Task: estimate the DFT-HSE06 result for Ga4ZnAs4Te (space group I-4).
Answer: calculated electronic band gap 1.36 eV